At the HSE06 (partly with r2SCAN force constants) + T-matrix and Boltzmann transport level, Al on Ga's site in wurtzite GaN (P63mc) (neutral, 1e20 defects/cm³, averaged over directions) (remark: the same calculation in r2SCAN missed its lab check) shows a loss of lattice thermal conductivity (LTC) at 300 K of 26 % and a 1/κ_defective − 1/κ_pristine at 300 K of 1.4 m K/kW.

According to HSE06-D3(BJ)//r2SCAN+rVV10, the reaction Cl* + H* → HCl(g) (recombinative desorption) at an atom of a step's edge and a top atom bonded to it (C-Cl and Si-H) on 4H-SiC(0001) with bilayer-height steps and H termination away from the reaction site (lateral cell area of 2.62 nm²) (remark: not checked against measurements; other bonds change too; the surface rearranged as it relaxed) has a reaction energy with products at infinite separation of 1.92 eV.

At the optB88-vdW//rev-vdW-DF2 level, CH2CCHCCH* dissociation to CHCCHCCH* + H* on the IrAl(110) surface exposing both Al and Ir (remark: not checked against measurements) shows a ΔE_rxn (species adsorbed separately) of 0.01 eV.

According to r2SCAN meta-GGA, C_i at the 52.2° Σ75 (3 -4 0)/(2 -11 10) asymmetric GB in NiAl (CsCl type) (site no. 14 of 108 in order of increasing energy from a machine-learning potential, 0.81 solutes per nm²) (remark: not checked against measurements; may depend on the cell's size) has an energy of segregation from the most favourable site in bulk NiAl (negative if exothermic) of -1.62 eV.

At the r2SCAN+rVV10 level, Pt_3 cluster supported on a WS2 monolayer (best structure from the search, no reaction with the substrate) (remark: this method missed its lab check) shows an energy gain per atom on clustering of isolated adatoms (positive if clustering is favourable) of 0.80 eV, a detachment energy of one atom to an isolated adatom of 1.86 eV, an energy per atom relative to the bulk metal of 2.52 eV and an average binding energy per atom of the supported cluster, free-atom reference (positive = bound) of 3.59 eV.

At the r2SCAN-D4//ωB97X-D3(BJ) level, the gas-phase ion-pair formation e⁻ + ZrH3Cl → ZrH3⁺ + Cl⁻ + e⁻ (remark: not checked against measurements) shows a thermochemical threshold at 0 K of 9.24 eV.

According to r2SCAN meta-GGA, W at the Σ9 symmetric tilt GB in bcc Mo with boundary plane (114) and tilt axis [1-10] (solute in place of Mo, solute density per area 4.75 nm⁻²) (remark: the solute's site lies off the boundary plane) has a closest W-Mo approach of 2.69 Å, a net Bader charge of the W solute atom of -0.13 e and a change in grain boundary normal expansion with respect to the clean boundary of 0.02 Å.

At the r2SCAN meta-GGA level, the Σ3 [1-10] (22-1)/(001) asymmetric tilt boundary in fcc rhodium (remark: this method missed its lab check) shows a γGB of 1.166 J/m^2 and a V_exc per unit area of 0.22 Å.

According to DD-PBE0, H_O in a-InGaZnO4 (cooling rate 3 K/ps) (mean of the values at the individual sites) (remark: a learned potential made the glass; not checked against measurements; leaves out sites that trap nothing, so probably too deep for the whole film; some of its traps are shallow in r2SCAN, and may ionise in a larger cell) has a (+1/-1) thermodynamic transition level below the conduction band edge of -0.35 eV and a (+1/-1) charge transition level below the conduction band minimum, after any downhill hop in each charge state of -0.46 eV.

According to r2SCAN+rVV10, one niobium atom on an unsupported, defect-free monolayer of 1T-HfS2 (at its adsorption site) (remark: this method missed its lab check) has an absolute out-of-plane displacement from the sheet mid-plane of 2.32 Å.

According to dielectric-dependent range-separated hybrid r2SCAN, an adatom of O on free-standing monolayer 1T-SnS2 (remark: the defect holds the carrier little better than the perfect sheet does; the same atoms are lower as another defect; one charge is never the lowest in HSE06 (negative U); such values missed their lab check) has a (+1/0) thermodynamic transition level above the valence band edge of 0.08 eV, a (+1/0) thermodynamic transition level below the conduction band edge of 3.50 eV and an absolute (+1/0) transition level (vacuum level = 0) of -7.94 eV.

According to r2SCAN meta-GGA, In-Ta co-doped Pbcn HfO2 (6.25 cat.% In, 6.25 cat.% Ta) (0 GPa, Hf28In2Ta2O64 quasirandom supercell, single configuration) (remark: not checked against measurements) has an E − E_Pca2_1 of 2.6 meV per formula unit.

According to r2SCAN+rVV10, the reaction [C6H17N2Si]* + Ru(EtCp)2 → EtCp* + [C6H17N2Si]Ru(EtCp)* (Ru(EtCp)2 = bis(ethylcyclopentadienyl)ruthenium) at a full inhibitor layer of bis(dimethylamino)dimethylsilane (bound by SiMe2(NMe2)2 → SiC6H17N2* + ½ H2; 1.9 per nm²) on clean Ru(0001) (slab cell with a surface area of 1.57 nm²) (remark: not checked against measurements; a structure isn't fully relaxed; from a constrained structure, not a true saddle) has a TS energy relative to separated reactants of 3.80 eV and an Ea from the adsorbed state of 4.59 eV.

According to DD-PBE0 on r2SCAN geometries, one K atom inserted into an a-C:H network containing 36% hydrogen (charge state 0, averaged over the lowest-energy site in each cell) (remark: not checked against measurements; the glass is a bond-switching model; the glass settled further in some cells; charge or spin leaves the guest in some cells) has a solution energy relative to an isolated K atom of -0.33 eV.

At the r2SCAN+rVV10 level, monoclinic (P21/c) Hf0.5Zr0.5O2 with Al on 3.12% and Ga on 3.12% of cation sites and compensating vacancies on 1.56% of O sites (0 GPa, Hf15Zr15AlGaO63 quasirandom supercell, single configuration) (remark: not checked against measurements) shows a VRH bulk modulus of 186 GPa and a GH of 90 GPa.

At the PBE0-D3(BJ)//ωB97X-D3(BJ) level, the gas-phase dissociative ionization e⁻ + TaH2Cl → TaHCl⁺ + H + 2 e⁻ (remark: not checked against measurements) shows a thermochemical threshold at 0 K of 10.60 eV.

According to rev-vdW-DF2//r2SCAN+rVV10, the etch step (*N)2(*NH)Ge(NH2) + HF(g) → (*N)2(*NH)GeF + NH3(g) (HF replacing NH2; Ge in place of the reacting Si atom) on (0001) surface of β-Si3N4 terminated by NH2 (6.0 nm⁻²) and NH (6.0 nm⁻²) (1.50 nm² slab model) (remark: r2SCAN+rVV10 missed its lab check on barriers; a higher saddle may lie on the way; the saddle covers only a later part of the step; the saddle covers only part of the step) has an E(TS) − E(adsorbed products) of 1.08 eV.

According to HSE06 hybrid DFT, wurtzite AlN containing 8.33 at.% erbium relative to total cations (0 GPa, Al44Er4N48 quasirandom supercell, single configuration) (remark: this method missed its lab check; 4f levels left out) has a computed energy band gap (counting any defect levels) of 5.02 eV.

According to r2SCAN+rVV10, polar Pca2₁ HfO2 with cation-site fractions of 6.25% Y and 6.25% Nb (zero external stress, single Hf28Y2Nb2O64 SQS cell, concerted ferroelectric switching by O migration across the cation layers via Pbcm) (remark: not checked against measurements) has a ΔEsw (switching barrier) of 156.2 meV per formula unit, an energy of the switched state referenced to the as-built state, dopants staying on the same sites of 1.2 meV per formula unit and a spontaneous polarization Ps (half the switched charge along c) of 67.7 μC/cm2.

At the RPBE//r2SCAN+rVV10 level, the reaction Zr* + 4 F* + 2 NH3(g) → Zr vacancy + ZrF4(NH3)2(g) at a top Zr atom (originally bonded to already come out onto the surface, 6.4 Å from its site, and has 6 F) on fluorine-terminated m-ZrO2(-111) with a F surface density of 18.0 nm⁻² (1.33 nm² cell of a rebuilt version of the surface) (remark: not checked against measurements; the surface has many rebuilt forms, and lower ones may exist; the surface is metastable, as it has a lower form) shows an overall reaction energy per atom removed of -0.24 eV.

At the HSE06 (partly with r2SCAN force constants) + T-matrix and Boltzmann transport level, S at the As position (S_As) in B3 AlAs (charge +1, defect conc. 1E20 cm-3, w/o free-carrier scattering) (remark: the same calculation in r2SCAN missed its lab check on dopants that give free carriers; the defect's scattering is probably a little low) shows a thermal conductivity (lattice part, 200 K) of 90.6 W/m·K, a thermal conductivity (lattice part, 400 K) of 47.1 W/m·K and a thermal conductivity (lattice part, 600 K) of 31.4 W/m·K.

At the DFT-LDA level, vacancy-compensated Er-doped Pca2₁ Hf0.5Zr0.5O2, Er on 6.25% of cation sites and vacancies on 1.56% of O sites ((111)-oriented film, ε = +2% (biaxial), one Hf15Zr15Er2O63 special quasirandom structure, monodomain, x1 along the long cell axis, x3 along P referenced to fluorite) (remark: not checked against measurements) shows a piezoelectric modulus d33,f of a laterally clamped film along the surface normal of 1.17 pm/V.

At the HSE06 on r2SCAN+rVV10 geometries level, wurtzite AlN containing 16.7 at.% indium relative to total cations ((0001) epitaxial film, -2% biaxial strain, alloy modeled by one Al40In8N48 SQS, polarization reversal of 48 formula units along the lowest path found without constraints) (remark: not checked against measurements) shows a ΔEsw (switching barrier) of 102.9 meV per formula unit.

At the r2SCAN+rVV10 level, the reaction SiH4(g) → SiH3* + H* (dissociative adsorption) at the two atoms of one dimer (bare Si and bare Si) on clean 2×1-reconstructed Si(001) surface with one Sb atom at the nearest like surface site to which the reaction site is not bonded (lateral cell area of 2.36 nm²) shows a zero-point energy correction to the activation energy from the adsorbed state of -0.02 eV, a zero-point correction to ETS, with the separated reactants as the zero of energy of 0.02 eV, a ΔE_ZPE of adsorption, prior to reaction of 0.04 eV and a zero-point correction to ΔE_rxn, from the separated reactants to the product of 0.06 eV.